Formula  Space group  System  Method  Remark  Result
Hf2ZrSiO8  I-4m2  +0.75% biaxial strain in the (001) plane  r2SCAN meta-GGA  -  cell volume per atom 12.1 Å³/atom
NiPdGeSi  Pmn2_1  -  r2SCAN meta-GGA  -  cell volume per atom 14.1 Å³/atom
RhIrO4  Pmn21  +2.25% uniaxial strain along [100], other dimensions held  DFT (PBEsol)  -  calculated electronic band gap 0.00 eV
chalcopyrite BeSiN2  -  +2.4% uniaxial strain along [001], other dimensions held  PBE0@PBE  -  calculated electronic band gap 5.51 eV
Au2GaAl3  Pmmm  -  DFT (PBEsol)  doubtful: it includes the strain energy of another functional's geometry  formation energy -0.12 eV atom⁻¹
RuCo2Ni2Si10  R-3m  +2% biaxial strain in the (0001) plane  DFT (PBEsol)  -  length of lattice vector a 3.848 Å; lattice parameter c 47.01 Å; crystal density 5.101 g/cm^3; avg. NN distance r_NN 2.305 Å; minimum distance from Co to its nearest neighbors 2.236 Å; maximum distance from Co to its first-shell neighbors 2.360 Å
Fe4RhCo3  P4/mmm  at 6 GPa  DFT (PBEsol)  -  relative change in volume ΔV/V_0 -2.553 %
Ru2IrNi  P-6m2  -  DFT (PBEsol)  -  average DOS within approximately ±0.2 eV of the Fermi level 1.040 states/eV per atom; intraband plasma frequency ω_p (isotropic average) 6.461 eV; ω_p (basal plane) 6.602 eV; Drude plasma frequency for light polarized along c 6.167 eV; orientationally averaged ρλ figure of merit 5.708 10⁻¹⁶ Ω m²; in-plane ρ_0 × λ (⊥ c) 5.417 10⁻¹⁶ Ω m²
Pt2Co2SiGe3  Pm  -  DFT (PBEsol)  doubtful  average DOS within approximately ±0.2 eV of the Fermi level 0.226 states/eV per atom
WNb3  P4/mmm  -  r2SCAN meta-GGA  -  calculated electronic band gap 0.00 eV
ScPb2TaO6  Amm2  -  AM05  doubtful: it includes the strain energy of another functional's geometry  formation energy -2.32 eV atom⁻¹
Zr10AlSi6Sn  P-31m  -  DFT (PBEsol)  -  cell volume per atom 18.4 Å³/atom
HfSiC2  P63mc  -  PET-OMAD-S (machine-learned potential)  without LO-TO splitting  highest Γ-point phonon frequency 800 cm-1
AuAsTe2  P3m1  -  DFT (PBEsol)  -  cell volume per atom 30.5 Å³/atom
ScTaC2  R-3m  +0.8% biaxial strain in the (0001) plane  DFT (PBE)  -  cell volume per atom 11.9 Å³/atom
Co3GeSnS2  R-3m  spins ferromagnetic  DFT-LDA  -  average DOS within approximately ±0.4 eV of the Fermi level 0.581 states/eV per atom
Pt3PdGeSi3  Pm  -  PET-OMat-S (machine-learned potential)  -  bulk modulus K 156 GPa
KW3O9  P6mm  +2.4% uniaxial strain along [0001], other dimensions held  DFT (PBE)  -  average DOS within approximately ±0.4 eV of the Fermi level 0.131 states/eV per atom; strain energy per atom 12.21 meV atom⁻¹; uniaxial stress (tension positive) 11.31 GPa
HfSnSSe3  P3m1  -  PBE+D3(BJ)  -  crystal density 6.493 g/cm^3; avg. NN distance r_NN 2.653 Å; length of lattice vector a 3.732 Å; lattice parameter c 12.00 Å; average Sn-site bond length (6 nearest neighbors) 2.651 Å
Sn2Pt2S7Se  Cm  -2% uniaxial strain along [010]  DFT (PBE)  -  length of lattice vector a 12.73 Å; lattice parameter b 7.142 Å; lattice parameter c 7.450 Å; crystal density 5.570 g/cm^3; avg. NN distance r_NN 2.442 Å; minimum distance from Sn to its nearest neighbors 2.579 Å
NbSe2  -  sheet, -2.4% biaxial strain in its plane  DFT (PBEsol)  -  average DOS within approximately ±0.2 eV of the Fermi level 0.894 states/eV per atom; strain energy per atom 15.99 meV atom⁻¹; average in-plane stress σ_2D (+ tensile, − compressive) -3.305 N/m
GeTeO4  Cmmm  -  MACE-MPA-0 (machine-learned potential)  without LO-TO splitting  highest Γ-point phonon frequency 617 cm-1
WMoS2Se2  Cm  -  PET-MAD-S 1.6 (machine-learned potential)  doubtful: it includes the strain energy of another functional's geometry  formation energy -0.81 eV atom⁻¹
Ge3STe2  I4/mmm  -  DFT (PBE)  -  formation energy -0.07 eV atom⁻¹